{"compound": "trigonal GaGeMo", "space_group": "P3₂12", "system": "(21̄1̄1) surface", "method": "the study of adsorption in HSE06+D4 (starting from r2SCAN's structures)", "HSE06-D4 adsorption energy of CO [eV]": -2.23}
{"compound": "monoclinic O₇Sc₂Ti₂", "space_group": "C2/m", "system": "(111) surface", "method": "the study of adsorption in HSE06+D4 (starting from r2SCAN's structures)", "HSE06-D4 adsorption energy of CO [eV]": -0.56}
{"compound": "orthorhombic AsPSnZn", "space_group": "I2₁2₁2₁", "system": "(001) surface", "method": "the study of adsorption in HSE06+D4 (starting from r2SCAN's structures)", "HSE06-D4 adsorption energy of CO [eV]": -0.38}
{"compound": "orthorhombic B₄Ti₃Zn", "space_group": "Pmmm", "system": "(001) surface", "method": "the study of adsorption in HSE06+D4 (starting from r2SCAN's structures)", "HSE06-D4 adsorption energy of CO [eV]": -4.13}